Task: estimate the HSE06 on r2SCAN+rVV10 geometries result for polar orthorhombic (Pca21) HfO2 with Lu on 12.5% of the cation sites and Nb on 12.5% of the cation sites (stress-free, one quasi-random Hf24Lu4Nb4O64 cell, uniform polarization reversal through the tetragonal structure) (remark: not checked against measurements).
Answer: ΔEsw (switching barrier) 52.0 meV per formula unit

Task: estimate the LDA result for Pca2_1 ZrO₂:(La,Gd) with 3.12% La and 3.12% Gd on the cation sublattice and 1.56% charge-compensating V_O on the O sublattice (mechanically free, single SQS configuration Zr₃₀LaGdO₆₃, uniform polarization flip, spacer layers turn polar and polar layers turn into spacers) (remark: not checked against measurements).
Answer: ΔEsw (switching barrier) 34.7 meV per formula unit, energy difference between the reversed and initial states at fixed dopant positions 20.1 meV per formula unit and switched charge density along c divided by two (Ps) 49.7 μC/cm²

Task: estimate the HSE06 on r2SCAN+rVV10 geometries result for HfO₂ (polar orthorhombic Pca2₁) doped with Ca on 3.12% of the cation sublattice and charge-balanced by vacancies on 1.56% of O sites (zero stress, one Hf₃₁CaO₆₃ SQS supercell, best unconstrained minimum-energy path found for switching 32 f.u.) (remark: not checked against measurements).
Answer: ΔEsw (switching barrier) 65.5 meV per formula unit

Task: estimate the LDA result for Hf₀.₅Zr₀.₅O₂ (polar orthorhombic Pca2₁) doped with La on 6.25% of the cation sublattice and charge-balanced by vacancies on 1.56% of O sites ((111) epitaxial film, +1% biaxial strain, alloy modeled by one Hf₁₅Zr₁₅La₂O₆₃ SQS, polarization reversal of 32 formula units along the lowest path found without constraints) (remark: not checked against measurements; may be too low).
Answer: ΔEsw (switching barrier) 26.6 meV per formula unit

Q: What does PBEsol give for polar orthorhombic (Pca21) HfO₂ with Y on 12.5% of the cation sites and F on 6.25% of the anion sites (zero stress, single Hf₂₈Y₄O₆₀F₄ SQS, homogeneous polarization switching via the tetragonal phase) (remark: not checked against measurements)?
A: The ΔEsw (switching barrier) is 78.0 meV per formula unit, the energy difference between the reversed and initial states at fixed dopant positions is 25.8 meV per formula unit and the switched charge density along c divided by two (Ps) is 48.2 μC/cm².

Task: estimate the HSE06 on r2SCAN+rVV10 geometries result for polar orthorhombic (Pca21) HfO2 with Er on 12.5% of the cation sites and compensating vacancies on 3.12% of the O sites (stress-free, one quasi-random Hf28Er4O62 cell, uniform polarization reversal through the tetragonal structure) (remark: not checked against measurements).
Answer: ΔEsw (switching barrier) 37.7 meV per formula unit

Q: What does PBEsol give for Pca2₁ ZrO₂ ((111) film, -2% biaxial strain, homogeneous switching via the tetragonal phase) (remark: not checked against measurements)?
A: The ΔEsw (switching barrier) is 33.0 meV per formula unit and the switched charge density along c divided by two (Ps) is 58.6 μC/cm².

Task: estimate the HSE06 on r2SCAN+rVV10 geometries result for Pca2_1 Hf₀.₅Zr₀.₅O₂:(Gd,Ce) with 6.25% Gd and 3.12% Ce on the cation sublattice and 1.56% charge-compensating V_O on the O sublattice (zero stress, single Zr₁₅Hf₁₄Gd₂CeO₆₃ SQS, homogeneous polarization switching via the tetragonal phase) (remark: not checked against measurements).
Answer: ΔEsw (switching barrier) 43.5 meV per formula unit

Task: estimate the r2SCAN+rVV10 result for Pca2₁ ZrO₂ with Sc on 3.12% and Nb on 3.12% of the cation sites (zero stress, single Zr₃₀ScNbO₆₄ SQS, homogeneous polarization switching via the tetragonal phase) (remark: not checked against measurements).
Answer: ΔEsw (switching barrier) 40.7 meV per formula unit, energy difference between the reversed and initial states at fixed dopant positions -0.3 meV per formula unit and switched charge density along c divided by two (Ps) 53.7 μC/cm²

Task: estimate the LDA result for AlN (wurtzite), Lu content 8.33% of cation sites (unstressed, one Al₄₄Lu₄N₄₈ SQS, uniform polarity inversion across the flat-layer hexagonal state) (remark: not checked against measurements).
Answer: ΔEsw (switching barrier) 168.4 meV per formula unit, energy difference between the reversed and initial states at fixed dopant positions 0.2 meV per formula unit and switched charge density along c divided by two (Ps) 129.1 μC/cm²

Task: estimate the HSE06 on r2SCAN+rVV10 geometries result for Pca2₁ HfO₂ ((101) film, +1% biaxial strain, homogeneous switching via the tetragonal phase) (remark: not checked against measurements).
Answer: ΔEsw (switching barrier) 77.5 meV per formula unit

Q: What does r2SCAN+rVV10 give for wurtzite AlN with Mg on 4.17% of the cation sites and O on 4.17% of the anion sites (zero stress, one Al₄₆Mg₂N₄₆O₂ SQS supercell, best unconstrained minimum-energy path found for switching 48 f.u.) (remark: not checked against measurements)?
A: The ΔEsw (switching barrier) is 86.2 meV per formula unit.

Task: estimate the PBEsol result for polar orthorhombic (Pca21) HfO₂ with Ta on 3.12% of the cation sites and N on 1.56% of the anion sites (zero stress, one Hf₃₁TaO₆₃N SQS supercell, coherent switching, oxygen moving across the cation planes, Pbcm pathway) (remark: not checked against measurements).
Answer: ΔEsw (switching barrier) 161.1 meV per formula unit, energy difference between the reversed and initial states at fixed dopant positions 2.7 meV per formula unit and switched charge density along c divided by two (Ps) 67.6 μC/cm²

Task: estimate the PBEsol result for wurtzite AlN co-doped with Zn (12.5% of cation sites) and Hf (12.5% of cation sites) (zero stress, one Al₃₆Zn₆Hf₆N₄₈ SQS supercell, best unconstrained minimum-energy path found for switching 48 f.u.) (remark: not checked against measurements).
Answer: ΔEsw (switching barrier) 67.9 meV per formula unit

Task: estimate the r2SCAN+rVV10 result for Hf₀.₅Zr₀.₅O₂ (polar orthorhombic Pca2₁) doped with Sc on 6.25% of the cation sublattice and charge-balanced by vacancies on 1.56% of O sites (film orientation (001), biaxial strain -1%, one Hf₁₅Zr₁₅Sc₂O₆₃ SQS, switching path: uniform, polar ↔ spacer layer swap) (remark: not checked against measurements).
Answer: ΔEsw (switching barrier) 55.7 meV per formula unit, energy difference between the reversed and initial states at fixed dopant positions 15.7 meV per formula unit and switched charge density along c divided by two (Ps) 52.8 μC/cm²

Q: What does PBEsol give for GaN (wurtzite), Sc content 8.33% of cation sites ((0001) epitaxial film, +2% biaxial strain, alloy modeled by one Ga₄₄Sc₄N₄₈ SQS, polarization reversal of 48 formula units along the lowest path found without constraints) (remark: not checked against measurements)?
A: The ΔEsw (switching barrier) is 94.8 meV per formula unit.